Simulation summary

Crystal	Space group	System	Functional	Remark	Result	experimental value
OsCa15O16	Cmcm	-	the study of doping limits (r²SCAN, against HSE06's band edges)	-	n-type doping limit (E_CBM − EF) 3.68 eV	-
WZnMgO5	C2/m	-	r²SCAN	-	energy gain on self-trapping of an excess electron 0.97 eV; separation between the self-trapped electron level and the bottom of the conduction band 2.14 eV; electron self-trapping energy at a metal or metalloid site 0.97 eV	-
TiHf29O32N18	Cm	-	r²SCAN	-	formation energy with respect to competing phases 36 meV per atom	-
W2V2O11	R-3m	-	r²SCAN+D4	-	enthalpy of formation -2.4 eV atom⁻¹	-
Cr2Si9C9P4	P3m1	-	HSE	-	enthalpy of formation -0.1 eV atom⁻¹	-
AgTiHf11Mg11B48	P6/mmm	-	GGA-PBEsol	-	K0 188 GPa	-
Sc3BiO6	Ia-3	-	the study of doping limits (r²SCAN, against HSE06's band edges)	-	p-type doping limit relative to the valence band maximum 0.30 eV; n-type doping limit (E_CBM − EF) 1.40 eV	-
TiTa2S6	P63/mcm	(0001) surface	r²SCAN	-	WF 6.1 eV	-
barium uranate (BaUO4)	Pbcm	-	r²SCAN+rVV10	-	calculated E_gap 2.4 eV	-
Zn2Mn3O8	P63mc	-	HSE06 (on a learned potential's structures, which DFT didn't relax again where its forces were small, with any size correction from that potential's own relaxations, and in HSE06's lattice)	-	O vacancy migration barrier for 3D diffusion (HSE06) 2.25 eV	-
hexagonal yttrium orthoferrite	P63cm	-	r²SCAN+U	the magnetic order is undecided	magnetization M 0.0 μB/atom	-
(11-1)-oriented WLaCaLiO6 surface	P21	-	r²SCAN	-	surface energy γ 0.9 J m-2	-
URbN2F	P4/mmm	-	r²SCAN	-	volume per atom 17 Å^3/atom	-
Ba4Zr3O12Te	R3m	-	r²SCANh	-	calculated Eg (with SOC) 3.36 eV; D_calc 6.25 g/cm³; formation energy with respect to competing phases 75 meV per atom	-
Sn2Mg2AsP3	C2	-	r²SCAN+rVV10	-	shear modulus μ 28 GPa; Young's modulus (Y) 73 GPa	-
Sc3Mg2S5	I4/mmm	-	r²SCAN+rVV10	-	K0 97 GPa	-
Ba4Zn2O	P4/nmm	(001) surface	RPBE	-	RPBE adsorption energy of N -0.09 eV	-
(210)-oriented NiTaP surface	Pnma	spin-paired calculation	r²SCAN	-	WF 4.4 eV	-
Al2Ti3C2	R-3m	-	r²SCAN	-	magnetization M 0.0 μB/atom	-
cubic lanthanum(III) oxide	Ia-3	-	HSE	-	calculated Eg^dir 5.11 eV; D_calc 5.93 g/cm³; formation energy with respect to competing phases -484 meV per atom	density 5.898 g/cm³ (cubic); La2O3 (C-form, Ia-3): optical gap 5.6 eV (film, onset of strong absorption, UV absorption edge)
ZnRh2Sr2	P-3m1	-	r²SCAN+rVV10	-	magnetization M 0.0 μB/atom	-
In2Tl2SiS6	I4/mcm	-	the study of doping limits (r²SCAN+rVV10, against HSE06's band edges)	-	n-type doping limit (E_CBM − EF) 1.16 eV	-
(110)-oriented Pd2Nb surface	I4/mmm	-	r²SCAN	-	WF 4.7 eV	-
GaNH2F2	Pnma	-	vdW-DF3-opt2	-	enthalpy of formation -1.5 eV atom⁻¹	-